Relaxed structures from a DFT study of these cases:
- the reaction Ni* + Cl* + Hacnac(g) → Ni(acnac)* + HCl(g) (acnac = 4-iminopent-2-en-2-olate) at a top Ni atom (originally bonded to 5 Cl) on NiCl2(10-14)
- the reaction Ni(acnac)* + Cl* → Ni vacancy + NiCl(acnac)(g) (acnac = 4-iminopent-2-en-2-olate) at a top Ni atom (originally bonded to 5 Cl) on NiCl2(10-14)
- the reaction Ni* + 2 Cl* → Ni vacancy + NiCl2(g) at a top Ni atom (originally bonded to 5 Cl) on NiCl2(10-14)
- the reaction Ni* + 2 Cl* + Hacnac(g) → Ni vacancy + NiCl(acnac)(g) + HCl(g) (acnac = 4-iminopent-2-en-2-olate) at a top Ni atom (originally bonded to 5 Cl) on NiCl2(10-14)
- the etch reaction NiCl2(s) + Hacnac(g) → NiCl(acnac)(g) + HCl(g) (acnac = 4-iminopent-2-en-2-olate) of bulk NiCl2 (R-3m)
- a top Ni atom (originally bonded to 5 Cl) carrying 1 acnac (the surface has 1 Cl fewer; acnac = 4-iminopent-2-en-2-olate) on NiCl2(10-14)

They can include metastable forms and reference structures, such as a clean host or a free molecule. Learned potentials proposed many of the starting structures, and made any amorphous part.

A slab (C5Cl47H8NNi24O, net moment 48 μB), relaxed in r2SCAN+rVV10 with the first 18 atoms held:
86
Lattice="12.4831 0 0 -4.6805 11.5724 0 0 0 27.5" pbc="T T F"
Cl 9.55 1.821 6
Cl 6.689 3.749 6
Cl 3.828 5.678 6
Cl 0.968 7.607 6
Cl -1.893 9.536 6
Cl 7.73 11.464 6
Cl 4.924 1.132 6.312
Cl 2.064 3.06 6.312
Cl -0.797 4.989 6.312
Cl 8.825 6.918 6.312
Cl 5.965 8.847 6.312
Cl 3.104 10.775 6.312
Ni 7.295 1.563 6.384
Ni 4.435 3.492 6.384
Ni 1.574 5.42 6.384
Ni -1.287 7.349 6.384
Ni 8.336 9.278 6.384
Ni 5.475 11.207 6.384
Cl 2.516 0.648 8.748
Ni 4.869 1.048 8.714
Cl 7.226 1.458 8.704
Ni 2.007 2.977 8.717
Cl 4.37 3.386 8.703
Ni -0.858 4.904 8.718
Cl 1.506 5.314 8.696
Ni 8.766 6.831 8.731
Cl -1.358 7.246 8.697
Ni 5.905 8.751 8.722
Cl 8.258 9.173 8.699
Cl 0.695 10.286 8.736
Ni 3.046 10.689 8.715
Cl 5.398 11.102 8.703
Cl -0.35 2.573 8.768
Cl 9.275 4.505 8.793
Cl 6.426 6.416 8.789
Cl 3.554 8.357 8.753
Ni 2.474 0.586 11.132
Cl 4.824 0.966 11.104
Cl 1.978 2.912 11.105
Cl -0.86 4.857 11.094
Cl 8.74 6.807 11.12
Cl 1.146 7.866 11.144
Ni 3.509 8.284 11.141
Cl 5.85 8.708 11.102
Cl -1.736 9.809 11.136
Ni 0.629 10.204 11.108
Cl 2.983 10.616 11.113
Cl 0.112 0.191 11.177
Ni -0.38 2.532 11.157
Ni 9.262 4.482 11.199
Cl 4.026 5.953 11.181
Ni 6.393 6.366 11.193
Cl 9.731 2.127 11.266
Cl 6.945 4.045 11.385
Ni 0.079 0.127 13.491
Cl 2.439 0.496 13.547
Ni 3.978 5.843 13.497
Ni 1.062 7.739 13.454
Ni -1.813 9.689 13.45
Cl 0.528 10.101 13.509
Ni 9.705 2.148 13.591
Cl -0.369 2.482 13.568
Cl 9.389 4.493 13.578
Cl 6.295 6.445 13.565
Cl 3.412 8.223 13.558
Cl 4.632 3.696 13.913
Ni 7.004 4.097 13.881
Cl 1.707 5.574 13.875
Cl -1.199 7.5 13.855
Cl 8.426 9.489 13.89
Cl 5.636 11.501 13.906
O 7.763 2.192 14.222
H 2.872 11.245 14.282
C 7.506 0.053 15.298
C 7.381 1.544 15.308
N 7.068 4.444 15.798
H 1.979 11.177 15.817
H 3.737 11.315 15.814
H 7.05 5.401 16.134
C 6.916 2.155 16.446
C 6.889 3.551 16.721
H 6.626 1.497 17.255
C 6.641 3.957 18.145
H 6.65 5.04 18.261
H 5.67 3.577 18.47
H 7.394 3.521 18.804

A slab (C5Cl47H8NNi24O, net moment 48 μB), relaxed in r2SCAN+rVV10 with the first 18 atoms held:
86
Lattice="12.4831 0 0 -4.6805 11.5724 0 0 0 27.5" pbc="T T F"
Cl 9.55 1.821 6
Cl 6.689 3.749 6
Cl 3.828 5.678 6
Cl 0.968 7.607 6
Cl -1.893 9.536 6
Cl 7.73 11.464 6
Cl 4.924 1.132 6.312
Cl 2.064 3.06 6.312
Cl -0.797 4.989 6.312
Cl 8.825 6.918 6.312
Cl 5.965 8.847 6.312
Cl 3.104 10.775 6.312
Ni 7.295 1.563 6.384
Ni 4.435 3.492 6.384
Ni 1.574 5.42 6.384
Ni -1.287 7.349 6.384
Ni 8.336 9.278 6.384
Ni 5.475 11.207 6.384
Ni 4.865 1.045 8.715
Cl 7.224 1.458 8.705
Ni 1.997 2.969 8.722
Cl 4.366 3.381 8.702
Ni -0.856 4.901 8.731
Cl 1.504 5.309 8.699
Ni 8.768 6.828 8.718
Cl -1.356 7.243 8.697
Cl 3.558 8.361 8.748
Ni 5.908 8.762 8.718
Cl 8.261 9.175 8.696
Cl 0.693 10.286 8.736
Ni 3.047 10.692 8.714
Cl 5.402 11.106 8.704
Cl 2.514 0.643 8.754
Cl -0.362 2.576 8.788
Cl 9.281 4.499 8.791
Cl 6.418 6.426 8.768
Ni 2.462 0.574 11.141
Cl 4.821 0.958 11.114
Cl 1.981 2.904 11.104
Cl -0.87 4.866 11.121
Cl 8.727 6.808 11.093
Cl 1.16 7.855 11.137
Ni 3.516 8.298 11.133
Cl 5.859 8.709 11.105
Cl -1.721 9.798 11.143
Ni 0.641 10.195 11.109
Cl 2.987 10.619 11.105
Cl 0.108 0.183 11.182
Ni -0.398 2.528 11.192
Ni 9.263 4.479 11.199
Cl 4.032 5.962 11.177
Ni 6.39 6.382 11.157
Cl 6.904 4.032 11.266
Cl 9.723 2.17 11.386
Ni 0.02 0.091 13.496
Ni 3.985 5.905 13.49
Ni 1.078 7.738 13.451
Cl 3.444 8.233 13.549
Ni -1.805 9.673 13.456
Cl 0.582 10.063 13.51
Cl 2.441 0.459 13.559
Cl -0.292 2.465 13.567
Ni 6.933 4.017 13.593
Cl 9.226 4.608 13.578
Cl 6.337 6.371 13.569
Ni 9.754 2.246 13.882
Cl 4.646 3.749 13.906
Cl 1.731 5.583 13.888
Cl -1.182 7.488 13.857
Cl 8.429 9.456 13.869
Cl 5.586 11.462 13.915
O 7.706 2.235 14.219
H 5.45 1.091 14.278
C 5.819 1.192 15.294
C 7.249 1.635 15.305
H 5.721 0.24 15.815
H 5.191 1.921 15.809
N 10.051 2.439 15.799
H 10.943 2.784 16.136
C 7.988 1.432 16.443
C 9.292 1.932 16.721
H 7.486 0.916 17.252
C 9.766 1.843 18.142
H 10.733 2.327 18.273
H 9.859 0.793 18.427
H 9.043 2.299 18.82

A slab (C5Cl47H8NNi24O, net moment 48 μB), relaxed in r2SCAN+rVV10 with the first 18 atoms held:
86
Lattice="12.4831 0 0 -4.6805 11.5724 0 0 0 27.5" pbc="T T F"
Cl 9.55 1.821 6
Cl 6.689 3.749 6
Cl 3.828 5.678 6
Cl 0.968 7.607 6
Cl -1.893 9.536 6
Cl 7.73 11.464 6
Cl 4.924 1.132 6.312
Cl 2.064 3.06 6.312
Cl -0.797 4.989 6.312
Cl 8.825 6.918 6.312
Cl 5.965 8.847 6.312
Cl 3.104 10.775 6.312
Ni 7.295 1.563 6.384
Ni 4.435 3.492 6.384
Ni 1.574 5.42 6.384
Ni -1.287 7.349 6.384
Ni 8.336 9.278 6.384
Ni 5.475 11.207 6.384
Ni 4.866 1.051 8.723
Cl 7.231 1.457 8.704
Ni 2.005 2.973 8.716
Cl 4.37 3.387 8.697
Ni -0.859 4.9 8.722
Cl 1.503 5.317 8.697
Ni 8.767 6.826 8.724
Cl -1.363 7.246 8.7
Cl 3.555 8.362 8.744
Ni 5.91 8.764 8.714
Cl 8.263 9.174 8.704
Ni 3.052 10.696 8.714
Cl 5.408 11.102 8.705
Cl 2.517 0.644 8.772
Cl -0.347 2.572 8.762
Cl 9.276 4.498 8.777
Cl 6.412 6.435 8.762
Cl 0.703 10.295 8.758
Cl 4.835 0.984 11.117
Cl 1.996 2.923 11.088
Cl -0.889 4.86 11.103
Ni 6.374 6.356 11.149
Cl 8.714 6.776 11.11
Cl 1.132 7.884 11.148
Ni 3.49 8.275 11.115
Cl 5.846 8.694 11.121
Ni 0.65 10.234 11.141
Cl 3.012 10.614 11.116
Ni 2.471 0.602 11.178
Ni -0.377 2.526 11.152
Cl 6.871 4.029 11.193
Ni 9.243 4.437 11.185
Cl 4.006 5.944 11.159
Cl -1.7 9.836 11.17
Cl 0.119 0.188 11.251
Cl 9.754 2.114 11.289
H 5.151 11.028 13.273
Cl -0.272 2.538 13.49
Ni 6.842 3.911 13.513
Ni 3.93 5.816 13.471
Ni 1.048 7.763 13.46
Cl 3.404 8.19 13.527
Ni -1.76 9.753 13.48
Ni 0.016 0.194 13.638
Cl 2.45 0.525 13.603
Cl 9.165 4.448 13.564
Cl 6.283 6.295 13.565
Cl 0.61 10.139 13.555
Ni 9.807 2.072 13.752
Cl 8.478 9.502 13.807
N 10.336 0.116 13.863
Cl 4.564 3.654 13.888
Cl 1.673 5.579 13.878
Cl -1.193 7.547 13.872
Cl 7.464 1.757 13.961
H 5.814 9.084 14.426
C 6.082 11.138 15.008
C 5.819 9.705 15.318
O 10.247 2.378 15.649
H 4.823 9.657 15.773
C 11.461 0.356 15.95
H 6.541 9.311 16.029
C 11.111 1.704 16.262
H 7.336 11.391 16.707
H 0.088 3.015 17.015
C -0.697 2.369 17.422
H 11.077 3.009 17.944
H -0.239 1.661 18.109

A slab (C5Cl47H8NNi24O, net moment 48 μB), relaxed in r2SCAN+rVV10 with the first 18 atoms held:
86
Lattice="12.4831 0 0 -4.6805 11.5724 0 0 0 27.5" pbc="T T F"
Cl 9.55 1.821 6
Cl 6.689 3.749 6
Cl 3.828 5.678 6
Cl 0.968 7.607 6
Cl -1.893 9.536 6
Cl 7.73 11.464 6
Cl 4.924 1.132 6.312
Cl 2.064 3.06 6.312
Cl -0.797 4.989 6.312
Cl 8.825 6.918 6.312
Cl 5.965 8.847 6.312
Cl 3.104 10.775 6.312
Ni 7.295 1.563 6.384
Ni 4.435 3.492 6.384
Ni 1.574 5.42 6.384
Ni -1.287 7.349 6.384
Ni 8.336 9.278 6.384
Ni 5.475 11.207 6.384
Ni 4.871 1.052 8.713
Cl 7.227 1.458 8.705
Ni 2.004 2.978 8.724
Cl 4.368 3.386 8.704
Ni -0.857 4.899 8.716
Cl 1.508 5.314 8.698
Ni 8.761 6.827 8.722
Cl -1.36 7.243 8.697
Ni 5.905 8.753 8.724
Cl 8.259 9.173 8.699
Cl 0.695 10.289 8.742
Ni 3.048 10.691 8.715
Cl 5.399 11.101 8.704
Cl 2.522 0.649 8.757
Cl -0.344 2.571 8.773
Cl 9.274 4.498 8.758
Cl 6.414 6.425 8.776
Cl 3.55 8.362 8.762
Ni 2.47 0.587 11.142
Cl 4.83 0.969 11.114
Cl 1.972 2.911 11.118
Ni 9.245 4.45 11.146
Cl -0.87 4.85 11.088
Cl 8.729 6.787 11.101
Ni 3.512 8.282 11.149
Cl 5.85 8.703 11.11
Cl -1.726 9.809 11.146
Ni 0.63 10.201 11.113
Cl 2.983 10.622 11.121
Cl 0.122 0.186 11.171
Ni -0.39 2.527 11.179
Cl 4.014 5.952 11.191
Ni 6.382 6.361 11.185
Cl 1.147 7.87 11.155
Cl 9.745 2.109 11.251
Cl 6.897 4.038 11.286
H 6.955 1.38 13.276
Ni 0.061 0.105 13.481
Cl 9.347 4.462 13.485
Ni 3.983 5.837 13.511
Ni 1.073 7.741 13.467
Ni -1.814 9.691 13.46
Cl 0.545 10.116 13.526
Cl 2.431 0.491 13.556
Ni 9.64 2.12 13.644
Cl -0.41 2.451 13.605
Cl 6.307 6.372 13.565
Cl 3.425 8.219 13.564
Ni 6.944 3.996 13.751
Cl 5.619 11.425 13.807
N 7.465 2.039 13.861
Cl 1.706 5.579 13.885
Cl -1.187 7.506 13.865
Cl 8.431 9.47 13.877
Cl 4.602 3.682 13.959
H 2.946 11.006 14.429
C 7.907 1.489 14.999
C 7.642 0.058 15.318
O 7.386 4.291 15.653
H 6.651 0.017 15.782
C 8.626 2.281 15.927
H 3.689 11.238 16.024
C 8.266 3.625 16.25
H 9.193 1.745 16.676
H 9.677 4.998 16.981
C 8.952 4.294 17.401
H 9.479 3.596 18.048
H 8.229 4.877 17.971

A slab (C5Cl47H8NNi24O, net moment 46 μB), relaxed in r2SCAN+rVV10 with the first 18 atoms held:
86
Lattice="12.4831 0 0 -4.6805 11.5724 0 0 0 27.5" pbc="T T F"
Cl 9.55 1.821 6
Cl 6.689 3.749 6
Cl 3.828 5.678 6
Cl 0.968 7.607 6
Cl -1.893 9.536 6
Cl 7.73 11.464 6
Cl 4.924 1.132 6.312
Cl 2.064 3.06 6.312
Cl -0.797 4.989 6.312
Cl 8.825 6.918 6.312
Cl 5.965 8.847 6.312
Cl 3.104 10.775 6.312
Ni 7.295 1.563 6.384
Ni 4.435 3.492 6.384
Ni 1.574 5.42 6.384
Ni -1.287 7.349 6.384
Ni 8.336 9.278 6.384
Ni 5.475 11.207 6.384
Ni 4.859 1.037 8.717
Cl 7.224 1.447 8.706
Ni 2.005 2.973 8.713
Cl 4.375 3.38 8.694
Cl 9.272 4.503 8.68
Ni -0.843 4.912 8.711
Cl 1.509 5.327 8.697
Ni 8.762 6.829 8.709
Cl -1.368 7.252 8.697
Ni 5.902 8.752 8.727
Cl 8.258 9.164 8.71
Ni 3.043 10.681 8.723
Cl 5.402 11.092 8.709
Cl 2.503 0.635 8.764
Cl -0.347 2.597 8.787
Cl 6.415 6.415 8.771
Cl 3.553 8.346 8.765
Cl 0.688 10.276 8.765
Ni 9.258 4.397 10.983
Cl 4.816 0.966 11.102
Cl 2.021 2.931 11.064
Cl -0.907 4.921 11.104
Cl 8.727 6.703 11.128
Cl 5.861 8.663 11.124
Cl 2.995 10.6 11.11
Ni 2.456 0.597 11.162
Ni -0.364 2.585 11.218
Cl 6.903 3.996 11.247
Cl 4.001 5.935 11.199
Ni 6.371 6.323 11.161
Cl 1.138 7.876 11.2
Ni 3.506 8.283 11.153
Cl -1.74 9.814 11.207
Ni 0.635 10.217 11.154
Cl 0.09 0.223 11.27
Cl 9.808 2.251 11.338
Cl -0.024 2.619 13.541
Ni 3.919 5.859 13.512
Ni 1.048 7.816 13.516
Ni -1.842 9.763 13.526
Ni 0.036 0.32 13.6
Cl 2.494 0.52 13.574
Cl 7.267 1.526 13.601
Ni 6.694 3.767 13.604
Cl 6.342 6.201 13.552
Cl 3.465 8.215 13.569
Cl 0.577 10.135 13.572
Cl 4.437 3.671 13.968
Cl 1.66 5.655 13.965
Cl -1.233 7.568 13.951
Cl 8.356 9.649 14.003
Cl 10.227 0.3 14.318
Ni 9.016 2.168 14.784
O 7.874 3.625 15.241
H 11.284 2.395 15.624
N 10.381 2.814 15.81
H 6.834 6.214 16.164
C 8.05 4.457 16.254
H 5.935 4.713 16.409
C 10.413 3.86 16.581
C 6.85 5.247 16.669
H -0.498 5.277 16.726
H 0.038 3.606 16.942
C 9.245 4.602 16.896
C -0.764 4.31 17.159
H 9.311 5.347 17.676
H 6.875 5.427 17.742
H -0.848 4.444 18.239

A slab (C5Cl47H8NNi24O, net moment 46 μB), relaxed in r2SCAN+rVV10 with the first 18 atoms held:
86
Lattice="12.4831 0 0 -4.6805 11.5724 0 0 0 27.5" pbc="T T F"
Cl 9.55 1.821 6
Cl 6.689 3.749 6
Cl 3.828 5.678 6
Cl 0.968 7.607 6
Cl -1.893 9.536 6
Cl 7.73 11.464 6
Cl 4.924 1.132 6.312
Cl 2.064 3.06 6.312
Cl -0.797 4.989 6.312
Cl 8.825 6.918 6.312
Cl 5.965 8.847 6.312
Cl 3.104 10.775 6.312
Ni 7.295 1.563 6.384
Ni 4.435 3.492 6.384
Ni 1.574 5.42 6.384
Ni -1.287 7.349 6.384
Ni 8.336 9.278 6.384
Ni 5.475 11.207 6.384
Ni 4.868 1.051 8.709
Cl 7.228 1.46 8.701
Cl -0.344 2.57 8.73
Ni 2.002 2.969 8.702
Cl 4.372 3.387 8.693
Ni -0.87 4.891 8.728
Cl 1.493 5.317 8.698
Ni 8.767 6.812 8.741
Cl -1.369 7.241 8.705
Cl 3.556 8.364 8.747
Ni 5.911 8.764 8.716
Cl 8.264 9.159 8.711
Ni 3.055 10.702 8.711
Cl 5.411 11.099 8.704
Cl 2.521 0.633 8.761
Cl 9.263 4.499 8.782
Cl 6.411 6.432 8.775
Cl 0.703 10.291 8.753
Cl 4.841 0.987 11.103
Ni -0.411 2.496 11.116
Cl 2.003 2.917 11.052
Cl -0.922 4.852 11.113
Ni 3.493 8.297 11.116
Cl 5.846 8.696 11.125
Ni 0.657 10.237 11.131
Cl 3.006 10.624 11.111
Ni 2.49 0.608 11.154
Cl 9.764 2.108 11.188
Cl 6.847 4.029 11.204
Ni 9.233 4.348 11.2
Cl 3.987 5.964 11.169
Ni 6.362 6.362 11.155
Cl 8.708 6.716 11.164
Cl 1.132 7.891 11.157
Cl -1.691 9.834 11.19
Cl 0.16 0.148 11.275
Cl -0.199 2.527 13.388
Ni 6.684 3.951 13.501
Ni 3.878 5.877 13.478
Ni 1.027 7.795 13.469
Cl 3.4 8.234 13.545
Ni -1.752 9.772 13.497
Cl 2.559 0.56 13.617
Cl 6.243 6.315 13.586
Cl 0.62 10.148 13.567
Ni 0.218 0.308 13.677
Cl 7.165 1.722 13.786
Cl 9.014 4.255 13.811
Cl 4.437 3.704 13.898
Cl 1.63 5.626 13.895
Cl -1.216 7.567 13.892
Cl 8.482 9.589 13.907
Ni 9.191 2.09 14.569
H 5.79 9.252 14.603
H 3.967 11.255 14.642
N 9.427 0.292 14.872
C 5.792 11.256 15.362
C 5.741 9.77 15.562
C 11.65 0.405 15.745
O 10.579 2.524 15.721
H 4.798 9.497 16.037
C 11.548 1.787 16.06
H 0.632 3.197 16.146
H 6.571 9.421 16.17
H 7.731 11.416 16.271
C 0.163 2.468 16.813
H 0.915 1.767 17.169
H -0.261 3.022 17.651

A slab (C5Cl47H8NNi24O, net moment 48 μB), relaxed in r2SCAN+rVV10 with the first 18 atoms held:
86
Lattice="12.4831 0 0 -4.6805 11.5724 0 0 0 27.5" pbc="T T F"
Cl 9.55 1.821 6
Cl 6.689 3.749 6
Cl 3.828 5.678 6
Cl 0.968 7.607 6
Cl -1.893 9.536 6
Cl 7.73 11.464 6
Cl 4.924 1.132 6.312
Cl 2.064 3.06 6.312
Cl -0.797 4.989 6.312
Cl 8.825 6.918 6.312
Cl 5.965 8.847 6.312
Cl 3.104 10.775 6.312
Ni 7.295 1.563 6.384
Ni 4.435 3.492 6.384
Ni 1.574 5.42 6.384
Ni -1.287 7.349 6.384
Ni 8.336 9.278 6.384
Ni 5.475 11.207 6.384
Ni 4.865 1.05 8.727
Cl 7.227 1.458 8.704
Ni 2.004 2.97 8.715
Cl 4.371 3.385 8.698
Ni -0.86 4.9 8.72
Cl 1.505 5.314 8.697
Ni 8.766 6.826 8.722
Cl -1.361 7.246 8.699
Cl 3.557 8.362 8.741
Ni 5.909 8.764 8.716
Cl 8.258 9.174 8.704
Ni 3.051 10.697 8.711
Cl 5.409 11.102 8.705
Cl 2.517 0.644 8.772
Cl -0.349 2.571 8.758
Cl 9.273 4.498 8.777
Cl 6.409 6.436 8.763
Cl 0.7 10.295 8.76
Cl 4.832 0.985 11.123
Ni -0.377 2.522 11.146
Cl 1.991 2.922 11.087
Cl -0.891 4.863 11.098
Ni 6.373 6.355 11.149
Cl 8.709 6.777 11.108
Cl 1.137 7.879 11.145
Ni 3.491 8.273 11.114
Cl 5.84 8.695 11.125
Ni 0.65 10.232 11.142
Cl 3.011 10.612 11.112
Ni 2.472 0.599 11.181
Cl 6.873 4.026 11.193
Ni 9.244 4.435 11.185
Cl 4.007 5.943 11.156
Cl -1.697 9.831 11.171
Cl 0.126 0.18 11.253
Cl 9.758 2.113 11.284
H 5.121 11.029 13.275
Cl -0.272 2.537 13.479
Ni 6.846 3.909 13.512
Ni 3.934 5.813 13.47
Ni 1.048 7.762 13.459
Cl 3.403 8.186 13.528
Ni -1.757 9.75 13.48
Ni 0.021 0.193 13.649
Cl 2.453 0.521 13.611
Cl 9.171 4.447 13.563
Cl 6.285 6.292 13.564
Cl 0.614 10.134 13.555
Ni 9.809 2.071 13.75
Cl 8.482 9.494 13.804
N 10.319 0.112 13.858
Cl 4.567 3.653 13.887
Cl 1.675 5.577 13.866
Cl -1.19 7.541 13.871
Cl 7.469 1.757 13.968
H 5.799 9.076 14.419
C 6.092 11.13 14.986
C 5.825 9.7 15.309
O 10.274 2.361 15.65
H 4.838 9.662 15.782
C 11.514 0.347 15.901
H 6.559 9.305 16.006
C 11.159 1.691 16.234
H 7.407 11.38 16.643
H 0.15 3.006 16.949
C -0.617 2.353 17.377
H 11.169 2.986 17.924
H -0.133 1.645 18.045

A slab (C5Cl47H8NNi24O, net moment 48 μB), relaxed in r2SCAN+rVV10 with the first 18 atoms held:
86
Lattice="12.4831 0 0 -4.6805 11.5724 0 0 0 27.5" pbc="T T F"
Cl 9.55 1.821 6
Cl 6.689 3.749 6
Cl 3.828 5.678 6
Cl 0.968 7.607 6
Cl -1.893 9.536 6
Cl 7.73 11.464 6
Cl 4.924 1.132 6.312
Cl 2.064 3.06 6.312
Cl -0.797 4.989 6.312
Cl 8.825 6.918 6.312
Cl 5.965 8.847 6.312
Cl 3.104 10.775 6.312
Ni 7.295 1.563 6.384
Ni 4.435 3.492 6.384
Ni 1.574 5.42 6.384
Ni -1.287 7.349 6.384
Ni 8.336 9.278 6.384
Ni 5.475 11.207 6.384
Ni 4.872 1.052 8.711
Cl 7.228 1.458 8.705
Ni 2.005 2.979 8.723
Cl 4.369 3.386 8.704
Ni -0.856 4.9 8.715
Cl 1.511 5.315 8.697
Ni 8.762 6.827 8.721
Cl -1.358 7.242 8.697
Ni 5.905 8.753 8.722
Cl 8.259 9.173 8.7
Cl 0.696 10.289 8.742
Ni 3.048 10.692 8.715
Cl 5.399 11.101 8.704
Cl 2.522 0.65 8.757
Cl -0.343 2.573 8.77
Cl 9.273 4.498 8.758
Cl 6.412 6.425 8.775
Cl 3.55 8.363 8.761
Ni 2.471 0.588 11.14
Cl 4.83 0.971 11.112
Cl 1.972 2.914 11.117
Ni 9.244 4.449 11.147
Cl -0.868 4.85 11.086
Cl 8.728 6.787 11.099
Ni 3.512 8.282 11.148
Cl 5.849 8.703 11.108
Cl -1.724 9.808 11.144
Ni 0.63 10.201 11.112
Cl 2.982 10.622 11.122
Cl 0.123 0.19 11.169
Ni -0.389 2.528 11.179
Cl 4.014 5.952 11.192
Ni 6.383 6.361 11.185
Cl 1.148 7.868 11.156
Cl 9.749 2.11 11.251
Cl 6.894 4.038 11.287
H 6.943 1.382 13.272
Ni 0.063 0.106 13.478
Cl 9.351 4.465 13.479
Ni 3.985 5.839 13.514
Ni 1.072 7.74 13.466
Ni -1.811 9.691 13.458
Cl 0.544 10.117 13.525
Cl 2.434 0.491 13.552
Ni 9.643 2.12 13.648
Cl -0.408 2.452 13.609
Cl 6.308 6.373 13.566
Cl 3.426 8.22 13.564
Ni 6.948 3.997 13.748
Cl 5.622 11.423 13.802
N 7.459 2.038 13.855
Cl 1.709 5.578 13.885
Cl -1.187 7.507 13.867
Cl 8.433 9.471 13.872
Cl 4.604 3.686 13.965
H 2.939 11.002 14.418
C 7.913 1.484 14.984
C 7.646 0.055 15.307
O 7.408 4.285 15.647
H 6.659 0.017 15.78
C 8.653 2.275 15.899
H 3.699 11.231 16.005
C 8.295 3.617 16.232
H 9.228 1.737 16.641
H 9.611 5.078 16.977
C 8.985 4.279 17.385
H 9.61 3.596 17.956
H 8.246 4.751 18.032

A molecule (C5ClH8NNiO, net moment 2 μB), relaxed in r2SCAN+rVV10:
17
C5ClH8NNiO
Ni -0.321 2.022 1.428
Cl 0.192 3.894 2.213
O -0.025 0.258 1.934
C 0.173 -0.734 1.14
C 0.458 -2.037 1.822
C 0.123 -0.658 -0.245
C -0.202 0.498 -0.983
C -0.281 0.369 -2.477
N -0.447 1.66 -0.416
H 1.346 -1.93 2.448
H -0.371 -2.285 2.486
H 0.61 -2.849 1.114
H 0.306 -1.566 -0.804
H 0.672 0.017 -2.874
H -1.037 -0.369 -2.754
H -0.528 1.317 -2.952
H -0.666 2.394 -1.079

A molecule (C5ClH8NNiO), relaxed in r2SCAN+rVV10:
17
C5ClH8NNiO
Ni -0.704 -0.442 2.25
Cl -1.888 0.178 3.845
O 0.44 -1.385 1.272
C 0.813 -1.144 0.063
C 1.793 -2.124 -0.501
C 0.355 -0.066 -0.673
C -0.566 0.869 -0.169
C -0.998 2.007 -1.047
N -1.065 0.792 1.043
H 2.685 -2.152 0.127
H 2.077 -1.867 -1.518
H 1.359 -3.125 -0.487
H 0.719 0.067 -1.682
H -1.424 1.623 -1.975
H -1.738 2.639 -0.558
H -0.136 2.621 -1.313
H -1.722 1.509 1.323
